{"formula": "orthorhombic PbCd₄Se₅", "sg": "Imm2", "xc": "r²SCAN", "ΔE_f [eV/atom]": -0.7}
{"formula": "tetragonal KGaTe₂", "sg": "I4/mcm", "xc": "HSE", "ΔE_f [eV/atom]": -0.8}
{"formula": "tetragonal YTi₂Ru₃", "sg": "P4/mmm", "xc": "PET-OMat-S (machine-learned potential)", "ΔE_f [eV/atom]": -0.6}
{"formula": "hexagonal TaNb₂N₃", "sg": "P-62c", "xc": "HSE", "ΔE_f [eV/atom]": -1.3}
{"formula": "monoclinic PbGe₅P₆", "sg": "Cm", "xc": "rMS-RPBEl", "remark": "doubtful: it includes the strain energy of another functional's geometry", "ΔE_f [eV/atom]": 0.1}
{"formula": "tetragonal VNbC₂", "sg": "I4₁/amd", "xc": "PET-OMat-S (machine-learned potential)", "ΔE_f [eV/atom]": -0.4}
{"formula": "TiRu2RhAl2", "sg": "Cmmm", "xc": "TM", "remark": "doubtful: it includes the strain energy of another functional's geometry", "ΔE_f [eV/atom]": -0.8}
{"formula": "trigonal Sn₂Sc₂Se₅", "sg": "P-3m1", "xc": "LDA", "ΔE_f [eV/atom]": -1.1}
{"formula": "monoclinic CsVBr₆", "sg": "C2/m", "xc": "GGA-PBEsol", "ΔE_f [eV/atom]": -1.1}
{"formula": "orthorhombic Ca₂CdTe₂S", "sg": "Immm", "xc": "BEEF-vdW", "ΔE_f [eV/atom]": -1.3}
{"formula": "cubic HfRu₃B", "sg": "Pm-3m", "xc": "GGA-PBEsol", "ΔE_f [eV/atom]": -0.5}
{"formula": "LaAgCu4", "sg": "F-43m", "xc": "LDA", "ΔE_f [eV/atom]": -0.2}
{"formula": "tetragonal GePtO₄", "sg": "I4₁md", "xc": "HSE", "ΔE_f [eV/atom]": -1.1}
{"formula": "V3Ag", "sg": "Cmmm", "xc": "HSE", "ΔE_f [eV/atom]": 0.2}
{"formula": "trigonal SnO₂", "sg": "P3₂21", "xc": "r2SCAN+D3(BJ)-ATM", "ΔE_f [eV/atom]": -1.5, "measured": "SnO2 (tetragonal, P42/mnm): formation enthalpy -580.7 kJ/mol (298 K)"}
{"formula": "rhombohedral V₅Mo₂", "sg": "R-3m", "xc": "PET-OMat-S (machine-learned potential)", "ΔE_f [eV/atom]": -0.1}
{"formula": "orthorhombic MgHg₂SSe₂", "sg": "Immm", "xc": "PET-MAD-S 1.6 (machine-learned potential)", "ΔE_f [eV/atom]": -0.5}
{"formula": "tetragonal ordered Mg₀.₂Cd₀.₈O", "sg": "I4/m", "xc": "GGA-PBEsol", "ΔE_f [eV/atom]": -1.4}
{"formula": "orthorhombic SrGa₂S₂Se₂", "sg": "Cccm", "xc": "SevenNet-l3i5 (machine-learned potential)", "ΔE_f [eV/atom]": -1.1}
{"formula": "tetragonal Ca₂Pb₃Bi₂O₂", "sg": "P-4m2", "xc": "MACE-MPA-0 (machine-learned potential)", "ΔE_f [eV/atom]": -1.0}
{"formula": "TaCo2Ni", "sg": "P4/mmm", "xc": "r²SCAN", "ΔE_f [eV/atom]": -0.2}
{"formula": "orthorhombic ZrAuZnSn", "sg": "Pmmm", "xc": "r²SCAN", "ΔE_f [eV/atom]": -0.4}
{"formula": "trigonal SnGe₅Se₅Te", "sg": "P3m1", "xc": "HSE", "remark": "doubtful: it includes the strain energy of another functional's geometry", "ΔE_f [eV/atom]": -0.2}
{"formula": "V₂CP MAX phase", "sg": "P6₃/mmc", "xc": "LAK", "ΔE_f [eV/atom]": -0.7}